Relaxed structures from a DFT study of As on Ga's site at the P core of the 90° Shockley partial in GaP (F-43m)

They can include metastable forms and reference structures, such as a clean host or a free molecule. Learned potentials proposed many of the starting structures, and made any amorphous part.

The defect in the dipole's cell (AsGa287P288, charge +2), relaxed in r2SCAN:
576
Lattice="18.8726 -18.9398 0.0166 21.1277 18.9398 -0.0294 0 0 15.4207" pbc="T T T"
Ga 21.845 -15.383 0.012
P 15.074 -13.01 0.009
P 21.747 -13.017 0.008
Ga 17.308 -12.219 0.01
P 10.561 -9.857 0.02
P 17.279 -9.853 0.007
P 23.916 -9.846 0.005
Ga 19.508 -9.069 0.007
Ga 26.126 -9.091 0.008
P 19.554 -6.704 0.001
P 26.152 -6.729 0.017
Ga 8.266 -5.876 0.016
Ga 21.778 -5.909 0.004
P 28.449 -3.585 0.036
P 34.835 -3.644 -0.004
P 8.176 -3.516 0.013
P 21.893 -3.545 0
Ga 3.657 -2.756 0.013
Ga 17.493 -2.751 0.001
Ga 24.111 -2.742 0.009
P 17.833 -0.403 0.001
Ga 1.05 0.398 0.014
Ga 7.591 0.385 0.048
P 34.081 2.717 0.002
P 20.335 2.763 -0.003
P 13.814 2.887 -0.006
Ga 16.005 3.605 0.001
Ga 22.572 3.567 -0.006
Ga 36.311 3.569 -0.014
P 16.075 5.949 0.008
P 22.683 5.925 -0.002
P 29.433 5.861 0.031
Ga 18.281 6.721 0
Ga 24.924 6.706 0.002
Ga 31.679 6.692 -0.001
P 11.665 9.065 -0.013
P 18.298 9.075 0.005
P 24.957 9.07 -0.001
Ga 13.884 9.805 0.024
Ga 20.509 9.869 -0.005
Ga 27.194 9.866 0.01
P 20.464 12.229 -0.008
P 27.165 12.234 -0.006
Ga 16.047 12.95 -0.011
Ga 22.682 13.021 -0.012
P 22.566 15.381 -0.023
Ga 18.131 16.154 -0.021
Ga 28.336 -5.932 0.058
P 3.295 -0.402 0.066
Ga 29.417 3.474 0.085
P 13.836 12.154 0.068
Ga 30.671 -2.877 0.24
Ga 13.388 0.586 0.232
P 31.263 -0.593 0.75
Ga 11.163 0.579 1.293
P 33.328 -0.595 1.643
P 11.774 -3.427 1.788
P 10.553 2.828 1.825
P 16.323 -16.168 1.933
Ga 18.543 -15.37 1.938
P 18.428 -13.011 1.935
P 25.038 -12.988 1.914
Ga 13.918 -12.247 1.939
Ga 20.644 -12.227 1.934
P 13.913 -9.862 1.932
P 20.611 -9.865 1.931
P 27.215 -9.87 1.921
Ga 16.157 -9.065 1.937
Ga 22.82 -9.073 1.935
Ga 29.43 -9.15 1.933
P 29.436 -6.811 1.931
P 16.201 -6.693 1.938
P 22.855 -6.713 1.931
P 9.453 -6.63 1.938
Ga 18.446 -5.91 1.933
Ga 25.059 -5.931 1.943
Ga 11.713 -5.813 1.874
P 25.165 -3.572 1.925
P 4.824 -3.53 1.948
P 18.571 -3.546 1.938
Ga 33.758 -2.913 1.935
Ga 14.123 -2.695 1.904
Ga 20.812 -2.743 1.927
P 27.708 -0.459 1.869
P 21.143 -0.392 1.907
Ga 23.4 0.415 1.862
Ga 37.755 0.415 1.892
P 4.069 2.76 1.921
P 17.042 2.762 1.929
P 23.697 2.762 1.91
Ga 32.845 3.443 1.931
Ga 25.976 3.525 1.917
Ga 6.239 3.601 1.889
Ga 19.254 3.559 1.928
Ga 12.713 3.671 1.896
P 32.796 5.842 1.919
P 19.36 5.92 1.929
P 26.057 5.896 1.922
P 12.76 6.006 1.921
Ga 8.363 6.725 1.876
Ga 14.979 6.714 1.933
Ga 21.58 6.718 1.927
P 21.613 9.081 1.926
P 28.338 9.066 1.937
Ga 17.189 9.845 1.931
Ga 23.841 9.873 1.925
P 17.139 12.199 1.929
P 23.81 12.239 1.92
Ga 19.343 13.004 1.917
Ga 26.041 13.045 1.924
P 19.232 15.362 1.907
Ga 21.429 16.169 1.903
P 21.103 18.529 1.904
Ga 9.443 -9.024 1.951
Ga 31.629 -6.049 2.045
Ga 27.37 -2.808 1.955
Ga 7.058 -2.686 1.979
P 14.637 -0.379 1.979
Ga 4.446 0.402 1.978
Ga 16.832 0.398 1.953
Ga 28.313 6.677 1.963
P 14.982 9.06 1.951
P 6.732 -0.331 2.099
P 30.493 2.659 2.066
P 31.592 -3.715 2.179
Ga 29.86 0.378 2.377
P 11.317 -0.35 3.52
Ga 26.596 0.396 3.746
Ga 34.308 0.397 3.718
Ga 26.106 -9.122 3.848
P 12.819 -6.63 3.833
Ga 24.107 -2.757 3.846
Ga 10.756 -2.644 3.768
P 24.393 -0.404 3.821
P 36.596 -0.412 3.759
Ga 1.071 0.402 3.839
P 34.053 2.742 3.837
P 13.741 2.773 3.814
P 7.281 2.885 3.837
Ga 15.949 3.545 3.849
Ga 9.477 3.647 3.768
Ga 22.587 3.562 3.843
Ga 36.304 3.557 3.825
P 22.697 5.926 3.848
P 9.466 5.99 3.795
Ga 11.668 6.739 3.85
Ga 24.938 6.713 3.85
P 24.978 9.087 3.848
P 20.448 12.217 3.847
P 27.221 12.29 3.846
Ga 22.667 13.011 3.843
P 22.55 15.37 3.833
Ga 18.128 16.174 3.825
P 19.647 -16.176 3.864
Ga 21.854 -15.383 3.867
P 15.07 -13.021 3.861
P 21.742 -13.024 3.861
Ga 17.304 -12.227 3.861
Ga 23.944 -12.239 3.855
P 10.562 -9.863 3.873
P 17.279 -9.862 3.86
P 23.904 -9.882 3.856
Ga 19.506 -9.076 3.859
Ga 12.797 -9.021 3.853
P 26.117 -6.779 3.855
P 19.548 -6.712 3.857
Ga 28.327 -6.085 3.863
Ga 15.086 -5.87 3.866
Ga 21.764 -5.912 3.855
Ga 8.339 -5.771 3.872
P 28.335 -3.768 3.852
P 21.89 -3.553 3.851
P 34.842 -3.617 3.877
P 15.181 -3.5 3.874
P 8.358 -3.358 3.874
Ga 3.634 -2.767 3.864
Ga 17.469 -2.736 3.864
P 3.296 -0.408 3.862
P 17.829 -0.389 3.913
Ga 13.525 0.389 3.887
Ga 20.08 0.407 3.866
P 27.076 2.718 3.87
P 20.349 2.763 3.85
P 16.043 5.909 3.86
P 29.429 5.862 3.918
Ga 18.256 6.695 3.854
Ga 31.682 6.683 3.855
P 11.663 9.08 3.857
P 18.281 9.055 3.856
Ga 13.885 9.801 3.886
Ga 20.494 9.856 3.852
Ga 27.22 9.902 3.857
P 13.866 12.139 3.927
Ga 16.049 12.966 3.866
Ga 29.403 3.478 3.983
Ga 30.448 -2.91 4.102
Ga 7.726 0.575 4.098
P 29.88 -0.609 4.643
Ga 9.945 0.571 5.162
P 27.805 -0.601 5.51
Ga 27.331 -2.9 5.744
P 33.423 -0.46 5.689
Ga 37.732 0.404 5.699
P 10.521 2.82 5.679
Ga 8.367 6.718 5.736
P 21.116 18.54 5.732
P 16.302 -16.175 5.784
Ga 18.53 -15.38 5.789
P 18.419 -13.019 5.791
P 25.037 -12.987 5.794
Ga 13.951 -12.209 5.789
Ga 20.638 -12.235 5.789
P 20.604 -9.871 5.788
P 27.218 -9.87 5.772
P 13.929 -9.837 5.779
Ga 16.171 -9.056 5.786
Ga 22.812 -9.082 5.778
Ga 29.426 -9.128 5.799
Ga 9.443 -9.028 5.8
P 29.435 -6.787 5.818
P 16.214 -6.692 5.782
P 22.843 -6.724 5.783
P 9.452 -6.634 5.797
Ga 25.047 -5.956 5.767
Ga 18.456 -5.91 5.786
Ga 11.71 -5.816 5.779
P 4.801 -3.556 5.784
P 18.582 -3.55 5.781
P 25.13 -3.606 5.78
P 11.761 -3.425 5.777
Ga 33.74 -2.821 5.787
Ga 7.02 -2.701 5.782
Ga 14.081 -2.675 5.822
Ga 20.82 -2.747 5.778
P 21.155 -0.398 5.787
Ga 4.291 0.393 5.82
Ga 16.679 0.405 5.832
Ga 23.379 0.425 5.764
P 4.063 2.763 5.782
P 17.023 2.759 5.781
P 23.681 2.771 5.779
Ga 19.248 3.548 5.774
Ga 6.242 3.601 5.786
Ga 12.72 3.576 5.751
Ga 25.945 3.552 5.775
Ga 32.925 3.551 5.803
P 12.748 5.941 5.767
P 19.356 5.912 5.779
P 26.047 5.915 5.786
P 32.846 5.915 5.781
Ga 14.962 6.691 5.791
Ga 21.579 6.708 5.775
Ga 28.299 6.702 5.82
P 14.976 9.044 5.811
P 21.611 9.071 5.776
P 28.332 9.082 5.793
Ga 17.186 9.83 5.785
Ga 23.839 9.861 5.775
P 17.143 12.183 5.787
P 23.802 12.224 5.768
Ga 19.343 13.009 5.775
Ga 26.031 13.026 5.767
P 19.231 15.372 5.757
Ga 21.43 16.176 5.759
Ga 31.638 -6.036 5.862
P 31.61 -3.699 5.944
P 6.479 -0.385 5.856
P 14.387 -0.322 5.941
P 30.688 2.709 5.925
Ga 31.291 0.421 6.22
P 9.794 -0.375 7.37
Ga 10.402 -2.669 7.615
P 24.544 -0.401 7.632
Ga 26.847 0.387 7.579
Ga 34.541 0.381 7.569
Ga 9.494 3.615 7.622
P 19.64 -16.176 7.719
Ga 21.845 -15.383 7.721
P 15.075 -13.009 7.721
P 21.747 -13.017 7.717
Ga 17.309 -12.218 7.721
Ga 23.941 -12.201 7.707
P 10.561 -9.856 7.731
P 17.28 -9.852 7.719
P 23.916 -9.845 7.707
Ga 19.509 -9.069 7.716
Ga 26.125 -9.09 7.688
Ga 12.804 -9.046 7.71
P 12.845 -6.67 7.688
P 19.555 -6.703 7.722
P 26.152 -6.728 7.698
Ga 8.266 -5.876 7.725
Ga 15.102 -5.896 7.711
Ga 21.779 -5.908 7.713
Ga 28.335 -5.931 7.696
P 28.449 -3.583 7.709
P 34.832 -3.642 7.702
P 8.176 -3.516 7.723
P 15.228 -3.536 7.706
P 21.895 -3.545 7.712
Ga 3.657 -2.756 7.723
Ga 17.493 -2.751 7.71
Ga 24.112 -2.739 7.689
P 17.834 -0.403 7.71
P 36.74 -0.419 7.659
Ga 1.05 0.398 7.724
Ga 20.06 0.41 7.693
P 27.114 2.729 7.679
P 34.083 2.718 7.712
P 7.332 2.773 7.693
P 20.335 2.763 7.706
P 13.813 2.887 7.701
Ga 16.005 3.605 7.709
Ga 22.573 3.567 7.703
Ga 36.312 3.57 7.697
P 16.075 5.95 7.715
P 22.683 5.925 7.708
P 29.433 5.865 7.744
P 9.462 5.963 7.657
Ga 11.668 6.708 7.695
Ga 18.281 6.721 7.708
Ga 24.924 6.705 7.713
Ga 31.68 6.693 7.71
P 11.664 9.067 7.705
P 18.298 9.075 7.712
P 24.957 9.07 7.709
Ga 13.883 9.806 7.742
Ga 20.509 9.869 7.704
Ga 27.194 9.866 7.72
P 20.464 12.229 7.7
P 27.165 12.234 7.703
Ga 16.046 12.951 7.712
Ga 22.682 13.021 7.697
P 22.566 15.381 7.688
Ga 18.129 16.154 7.689
P 3.295 -0.402 7.777
Ga 7.591 0.385 7.758
Ga 29.417 3.479 7.797
P 13.832 12.157 7.785
Ga 30.672 -2.874 7.919
Ga 13.388 0.586 7.941
P 31.267 -0.594 8.451
Ga 11.164 0.577 9.002
P 33.329 -0.591 9.352
P 11.773 -3.427 9.498
P 10.554 2.826 9.534
P 16.325 -16.167 9.644
Ga 18.545 -15.368 9.648
P 18.43 -13.009 9.646
P 25.037 -12.986 9.622
Ga 13.917 -12.248 9.649
Ga 20.648 -12.225 9.643
P 13.912 -9.863 9.643
P 20.616 -9.861 9.643
P 27.211 -9.876 9.613
Ga 16.157 -9.065 9.648
Ga 22.826 -9.075 9.635
P 29.433 -6.807 9.65
P 9.452 -6.63 9.649
Ga 18.443 -5.908 9.645
Ga 25.066 -5.905 9.586
Ga 11.712 -5.813 9.584
P 25.153 -3.56 9.633
P 18.57 -3.544 9.649
Ga 33.768 -2.905 9.642
Ga 27.352 -2.818 9.594
Ga 14.122 -2.696 9.613
Ga 20.81 -2.739 9.634
P 27.709 -0.47 9.583
P 21.142 -0.389 9.617
Ga 23.399 0.416 9.565
Ga 37.757 0.416 9.602
P 4.069 2.761 9.63
P 17.043 2.761 9.637
P 23.696 2.763 9.621
Ga 32.846 3.441 9.641
Ga 25.974 3.525 9.629
Ga 6.239 3.6 9.599
Ga 19.254 3.558 9.637
Ga 12.716 3.661 9.607
P 32.795 5.841 9.629
P 19.362 5.919 9.637
P 26.056 5.896 9.635
P 12.767 5.994 9.632
Ga 8.366 6.709 9.581
Ga 14.985 6.707 9.644
Ga 21.581 6.718 9.636
P 21.614 9.081 9.635
P 28.337 9.066 9.648
Ga 17.198 9.842 9.642
Ga 23.842 9.874 9.635
P 17.151 12.197 9.64
P 23.811 12.239 9.628
Ga 19.353 13.005 9.629
Ga 26.042 13.045 9.633
P 19.234 15.363 9.616
Ga 21.43 16.171 9.614
P 21.105 18.531 9.616
Ga 29.427 -9.199 9.662
Ga 9.442 -9.024 9.662
P 16.199 -6.692 9.651
P 22.871 -6.713 9.653
P 4.824 -3.53 9.658
Ga 7.058 -2.686 9.689
P 14.637 -0.38 9.687
Ga 4.447 0.402 9.688
Ga 16.832 0.397 9.662
Ga 28.311 6.677 9.674
P 14.992 9.054 9.658
Ga 31.671 -6.028 9.772
P 6.732 -0.331 9.809
P 30.491 2.653 9.777
P 31.591 -3.705 9.873
Ga 29.866 0.368 10.075
P 11.317 -0.351 11.23
Ga 34.31 0.397 11.428
P 12.816 -6.631 11.544
Ga 10.755 -2.645 11.478
P 24.387 -0.4 11.531
P 36.597 -0.412 11.469
Ga 1.073 0.406 11.55
Ga 26.591 0.388 11.454
P 34.054 2.741 11.547
P 13.744 2.765 11.524
P 7.28 2.884 11.547
Ga 9.479 3.64 11.478
Ga 36.306 3.558 11.535
P 9.467 5.987 11.505
P 22.552 15.37 11.543
Ga 18.133 16.175 11.535
P 19.652 -16.171 11.574
Ga 21.859 -15.377 11.578
P 15.071 -13.02 11.572
P 21.75 -13.013 11.572
Ga 17.306 -12.226 11.571
Ga 23.956 -12.233 11.565
P 10.561 -9.865 11.583
P 17.281 -9.861 11.57
P 23.915 -9.861 11.567
Ga 26.14 -9.171 11.559
Ga 19.508 -9.074 11.569
Ga 12.795 -9.023 11.564
P 26.12 -6.771 11.565
P 19.552 -6.71 11.568
As 28.338 -6.065 11.577
Ga 15.082 -5.869 11.576
Ga 21.766 -5.905 11.566
Ga 8.339 -5.771 11.582
P 28.333 -3.755 11.572
P 34.843 -3.617 11.586
P 15.179 -3.5 11.584
P 21.887 -3.548 11.562
P 8.358 -3.358 11.584
Ga 3.635 -2.766 11.574
Ga 17.467 -2.734 11.574
Ga 24.097 -2.747 11.557
P 3.297 -0.407 11.572
P 17.828 -0.388 11.624
Ga 13.526 0.384 11.597
Ga 20.077 0.409 11.576
P 27.075 2.71 11.581
P 20.347 2.764 11.561
Ga 15.951 3.54 11.559
Ga 22.585 3.563 11.553
P 16.048 5.903 11.57
P 22.696 5.926 11.558
P 29.427 5.858 11.628
Ga 11.675 6.713 11.56
Ga 18.26 6.692 11.564
Ga 24.937 6.716 11.56
Ga 31.681 6.68 11.566
P 11.682 9.062 11.567
P 18.288 9.052 11.566
P 24.978 9.089 11.559
Ga 13.907 9.786 11.596
Ga 20.5 9.856 11.563
Ga 27.219 9.903 11.568
P 13.887 12.128 11.637
P 20.456 12.217 11.557
P 27.22 12.29 11.556
Ga 16.074 12.968 11.576
Ga 22.673 13.011 11.554
Ga 29.4 3.473 11.692
Ga 30.502 -2.919 11.815
Ga 7.726 0.574 11.808
P 29.878 -0.636 12.341
Ga 9.945 0.569 12.873
P 27.801 -0.627 13.208
P 33.425 -0.463 13.399
Ga 37.732 0.405 13.411
P 10.522 2.819 13.391
P 21.117 18.542 13.442
P 16.304 -16.174 13.494
Ga 18.532 -15.379 13.5
P 18.422 -13.017 13.501
P 25.036 -12.986 13.507
Ga 13.949 -12.212 13.5
Ga 20.641 -12.233 13.501
P 20.608 -9.868 13.498
P 27.212 -9.88 13.5
P 13.928 -9.84 13.488
Ga 29.424 -9.182 13.491
Ga 16.169 -9.057 13.496
Ga 22.818 -9.084 13.499
Ga 9.442 -9.028 13.51
P 29.432 -6.791 13.525
P 16.211 -6.692 13.491
P 22.858 -6.725 13.483
P 9.451 -6.635 13.508
Ga 18.451 -5.909 13.495
Ga 25.054 -5.933 13.544
Ga 11.708 -5.816 13.49
P 4.801 -3.556 13.495
P 25.12 -3.596 13.494
P 18.579 -3.55 13.49
P 11.76 -3.426 13.488
Ga 27.318 -2.913 13.53
Ga 33.755 -2.819 13.502
Ga 7.02 -2.701 13.493
Ga 14.08 -2.675 13.534
Ga 20.817 -2.744 13.493
P 21.151 -0.396 13.497
Ga 4.291 0.394 13.53
Ga 16.679 0.405 13.544
Ga 23.374 0.427 13.478
P 4.063 2.764 13.493
P 17.023 2.758 13.493
P 23.679 2.772 13.489
Ga 19.248 3.548 13.486
Ga 32.921 3.542 13.513
Ga 6.242 3.6 13.497
Ga 12.723 3.565 13.46
Ga 25.942 3.553 13.483
P 12.756 5.927 13.476
P 19.357 5.912 13.491
P 26.045 5.915 13.494
P 32.842 5.908 13.491
Ga 8.369 6.7 13.451
Ga 14.968 6.683 13.5
Ga 21.579 6.708 13.486
Ga 28.298 6.701 13.53
P 14.986 9.036 13.522
P 21.612 9.071 13.488
P 28.331 9.081 13.503
Ga 17.195 9.826 13.494
Ga 23.84 9.861 13.486
P 17.157 12.18 13.495
P 23.803 12.225 13.48
Ga 19.353 13.009 13.484
Ga 26.032 13.026 13.479
P 19.233 15.372 13.468
Ga 21.432 16.178 13.469
Ga 31.684 -6.018 13.557
P 6.479 -0.385 13.566
P 30.682 2.691 13.63
P 31.617 -3.695 13.675
P 14.386 -0.323 13.653
Ga 31.289 0.402 13.936
P 9.794 -0.375 15.082
Ga 10.402 -2.669 15.326
P 24.538 -0.404 15.342
Ga 26.835 0.389 15.303
Ga 34.539 0.38 15.284
Ga 9.494 3.615 15.334
P 19.64 -16.177 15.43
Ga 23.941 -12.201 15.425
Ga 12.804 -9.047 15.42
P 12.844 -6.67 15.398
Ga 15.102 -5.896 15.421
P 15.228 -3.536 15.417
P 36.739 -0.42 15.368
Ga 20.059 0.41 15.407
P 27.112 2.729 15.382
P 7.332 2.772 15.404
P 9.462 5.962 15.374
Ga 11.668 6.707 15.393
